Computed values

When Hf1 Ir1 W3 Zr1 (R3m) is calculated with DFT (r2SCAN) (remark: doubtful: the cell and its end members may not have kept one structure), the alloy formation enthalpy from the F4̄3m parent compounds HfZrW₄ and HfZrIr₄ is -11.30 meV per atom.